{"compound": "Sn2CGe", "space_group": "Pmm2", "method": "PBEsol", "cell volume per atom [A^3/atom]": 21}
{"compound": "C4DyLaNi2", "space_group": "Amm2", "method": "SevenNet-l3i5 (machine-learned potential)", "bulk modulus [GPa]": 146}
{"compound": "PtSe4Sn", "system": "isolated sheet, biaxial in-plane strain ε = +1.2%", "method": "PBEsol", "theoretical VBM–CBM gap [eV]": 0.9}
{"compound": "ordered Ta0.375Nb0.625", "space_group": "Pmmm", "method": "LDA", "average DOS within approximately ±0.2 eV of the Fermi level [states/eV per atom]": 1.477}
{"compound": "FeMn3Si4", "space_group": "R3", "system": "[1-100]–[11-20] shear strain: +4.5%", "method": "PBEsol", "average DOS within approximately ±0.2 eV of the Fermi level [states/eV per atom]": 0.775, "spin polarisation of the electronic states near the Fermi level [%]": -37.14, "maximum spin magnetic moment on a single atom [μB]": 0.812, "ΔE vs. the undeformed cell [meV/atom]": 10.42, "shear stress [GPa]": 6.712}
{"compound": "ordered In0.25Al0.75P", "space_group": "Pm", "system": "pressure: 1 GPa", "method": "PBEsol", "maximum first-shell bond length around phosphorus [angstrom]": 2.524, "ΔV/V [%]": -1.192}
{"compound": "Si7C4Ge3", "space_group": "R3m", "method": "LDA", "cell volume per atom [A^3/atom]": 14}
{"compound": "AlB5Sb6", "space_group": "Pm", "method": "vdW-DF-C09", "remark": "doubtful: the gap is so narrow that the bands may be crossed or inverted", "theoretical VBM–CBM gap [eV]": 0.1}